* PtBa4P (space group C2/c, No. 15), (001) facet, 12.7 Å film: PBEsol WF 2.37 eV